Computed values

| crystal | space group | system | method | remark | result | experiment |
|---|---|---|---|---|---|---|
| bismuth(III) bromide (BiBr₃) | P3̄1m, trigonal | Te substituting for Br (TeBr), Te doping level: 8.33% | PBE+D3(BJ) | - | unit-cell parameter a 7.171 Å; unit-cell parameter c 6.304 Å; average nearest-neighbor distance at the 2-coordinate dopant site 3.039 Å; atomic volume change ΔΩ/Ω_0 -0.573 % | - |
| wurtzite ZnS | P63mc | (10-10) surface, 13.1 Å film | r2SCAN | - | electron affinity χ 3.38 eV | ZnS (cubic, F-43m): electron affinity 3.9 eV (298 K) |
| W₃MoS₂Se₆ | P3m1, trigonal | I substituting for S (IS) (next to 3 Mo), on 1 of 6 sublattice sites | MACE-MPA-0 (machine-learned potential) | doubtful: it includes the strain energy of another functional's geometry | energy of substitution 1.33 eV | - |
| NaNbWO6 | R3 | V substituting for W, 1 in 4 | PBE | - | unit-cell parameter a 5.504 Å; unit-cell parameter c 13.57 Å; average nearest-neighbor distance at the 6-coordinate dopant site 1.921 Å; atomic volume change ΔΩ/Ω_0 -0.325 % | - |
| silicon(IV) oxide (SiO₂) | Cc, monoclinic | (010) surface plane, 8.8 Å thin film | PBE | - | γ_surf 1.75 J m⁻² | SiO2 (phase not stated): mean surface energy 0.287 J/m² |
| tantalum(IV) carbide (TaC) | - | thin film exposing the (110) face, around 8 angstroms thick, outermost tantalum swapped out for tungsten | r2SCAN | - | average DOS within approximately ±0.2 eV of the Fermi level 0.526 states/eV per atom | - |
| indium gallium telluride (InGaTe₂) | R3̄m, rhombohedral | (112̄0) surface plane, 8.3 Å thin film | PW91 | - | γ_surf 0.21 J m⁻² | - |
| titanium platinum nickel silicide (Ti₂PtNiSi₂) | Pmc2₁, orthorhombic | - | PBE | - | Hill shear modulus 101.3 GPa; polycrystalline Young's modulus (Hill) 256.0 GPa; polycrystalline Poisson's ratio ν (Hill average) 0.263; longitudinal wave speed c_L in a polycrystal 6.292 km s⁻¹; shear sound speed (polycrystalline) 3.568 km s⁻¹; Debye temperature from elastic wave velocities 488.9 K | - |